DFT results

With a learned potential, in random cells that it relaxed and DFT didn't, we obtain for RhPtP in F-43m (pair: Pt Rh) an ordering energy by a learned potential of 6 meV per atom. Calculations on WReTe<sub>2</sub> in Pm (pair: Re W) with a learned potential, in random cells that it relaxed and DFT didn't yield an ordering energy by a learned potential of 9 meV per atom. With a learned potential, in random cells that it relaxed and DFT didn't, we obtain for NiAlSi in F-43m (pair: Al Si) an ordering energy by a learned potential of 40 meV per atom. Calculations on Sc<sub>3</sub>Ir<sub>3</sub>SnP<sub>2</sub> in P-62m (pair: P Sn) with a learned potential, in random cells that it relaxed and DFT didn't yield an ordering energy by a learned potential of 61 meV per atom.